Task: estimate the r²SCAN result for LuNi2B2C (I4/mmm).
Answer: bulk modulus B 204 GPa